Formula	Symmetry	Case	Method	Total magnetic moment per atom [Bohr magnetons per atom]
Fe14CoCd	Cmmm	+2.4% biaxial strain in the (001) plane	DFT (r2SCAN)	2.5
orthorhombic Mn-Fe-Co-Ni compound MnFeCo2Ni4	Pmm2, #25	biaxially strained by -4.5% in the (001) plane	DFT (PBEsol)	1.3